First-principles data

ferroelectric LiTaO3 (space group No. 161), Be(Ta) by HSE06 (remark: this charge state isn't settled) -> nearest-neighbor Be-O distance (charge state 0) 1.59 Å, Be off-site displacement, q = 0 0.84 Å, nearest-neighbor Be-O distance (charge state -3) 1.57 Å, Be off-site displacement, q = -3 0.86 Å